First-principles data

Crystal & Symmetry & Theory & Result \\
\hline
OsB & P$\bar{6}$m2, no. 187 & DFT-r2SCAN & magnetic moment 0.00 μB per atom \\
Cu$_2$GeSb & P$\bar{6}$m2, no. 187 & isotropic Eliashberg theory in r2SCAN & superconducting temperature by isotropic Eliashberg theory 1.5 K \\